Simulation summary

Calculations on the point defect Te_Cl in CdC4N2H4Cl2 in C2/m, #12 (sublattice concentration 1/4) with GW (G0W0 from r²SCAN) yield a calculated gap between filled and empty levels of 2.223 eV. Calculations on CeSnS4 in P4/mmm with HSE12s yield a calculated band gap of 0.00 eV. Calculations on a neutral Hf-on-Ti antisite in HfTi2Zn3 in P4/mmm (24-atom cell, from the pure elements) with GAM yield a formation energy of 0.07 eV. With PBEsol, we obtain for LaIr2In2 intermetallic in I4/mmm, #139 (remark: without LO-TO splitting) a highest zone-center phonon of 183 cm-1. Calculations on the point defect Ag_Cu in Ir4Cu intermetallic in I4/m, #87 (sublattice concentration 1/8) with r²SCAN+SOC (remark: doubtful: it includes the strain energy of another functional's geometry) yield a substitution energy of 1.24 eV. With PBEsol, we obtain for the neutral point defect V_Pd (4-fold site) in calcium rhodium palladium germanide (Ca2RhPd3Ge4) in P-4m2, #115 (40-atom simulation cell) a density of states within about 0.4 eV of the Fermi level of 0.456 states/eV per atom. Calculations on the point defect Mg_Mn in full-Heusler MnCo2Sn (sublattice concentration 1/8) with r2SCAN yield a lattice constant a of 5.967 Å, a mean distance from the doped site to its 8 nearest neighbours of 2.623 Å and a change in volume per atom of 0.808 %. Calculations on the point defect Sn_Si (next to 2 Ge and 2 Si) in GeSi2 in P2/m, #10 (sublattice concentration 1/16) with HSE06 yield a calculated widest gap near the Fermi level of 0.976 eV and a calculated gap between filled and empty levels of 0.976 eV. Calculations on scandium sulfide (Sc5S6) in C2/m, #12 with PBEsol yield an elastic Debye temperature of 521.7 K. With LAK, we obtain for the neutral point defect As_Cd (4-fold site) in potassium cadmium arsenide (KCd4As3) in R-3m, #166 (32-atom cell, μ_i = μ_i(pure element)) (remark: doubtful: it includes the strain energy of another functional's geometry) a formation energy of 1.91 eV. Calculations on a two-dimensional (2D) nanosheet of W2S3Se in Pc, #7 (1L) with HSE06+D3 (remark: doubtful) yield an ionization potential of 5.72 eV. Calculations on a (001) slab of Mg3Pd3Ga2 intermetallic in Cmcm, #63 (film 13.1 angstroms in thickness) with r2SCAN yield a surface energy of 1.07 J/m2.